Calculated properties

Task: estimate the rev-vdW-DF2 result for H diffusion along the coincidence interface of Ir(111) with two sheets of graphene (cell matching 13:16, misorientation 13.9°, strain on graphene -0.5%/-0.5%) (remark: the same calculation in r2SCAN missed its lab check; an idealized interface).
Answer: E_m(H_i) along [-101] 0.06 eV and E_m(H_i) along [1-21] 0.06 eV

Task: estimate the r²SCAN+rVV10//rev-vdW-DF2 result for CH2OH adsorbed on Rh(211) precovered with 1.7 (EtCp) per nm² (1.78 nm² cell) (remark: the same calculation in rev-vdW-DF2 missed its lab check on clean surfaces; the slab's lower magnetic state isn't used).
Answer: formation energy referenced to gas-phase CH₄, H₂O and H₂ 0.62 eV

Task: estimate the r²SCAN result for interstitial He (Heᵢ) diffusion in Ti₂N (P4₂/mnm) (remark: not checked against measurements; in at least one functional the barrier is too small to resolve).
Answer: [001] migration barrier ΔE_mig without zero-point vibrational energy (ZPVE) 0.03 eV and E_m along [001] (with ZPE) 0.01 eV

Task: estimate the transition-state theory on PBE0-D3(BJ) result for the gas-phase reaction Fe(iPr-amd)3 + H2O → Fe(OH)(iPr-amd)2 + HiPr-amd (iPr-amd: N,N'-diisopropylacetamidinato) (remark: not checked against measurements; a ground state's spin is unsure; the barrier from the reactants' complex may be much higher).
Answer: log10 of the pseudo-first-order rate constant in s⁻¹ at 100 Pa of co-reactant and 200 °C -0.6, log10 of the pseudo-first-order rate constant in s⁻¹ at 100 Pa of co-reactant and 300 °C -0.2 and log10 of the pseudo-first-order rate constant in s⁻¹ at 100 Pa of co-reactant and 400 °C 0.0